Calculated properties

At the DFT (PBEsol) level, trigonal AuSbSn2 in P-3m1, no. 164 (remark: doubtful) shows an avg. Fermi velocity vF of 10.19 10⁵ m/s.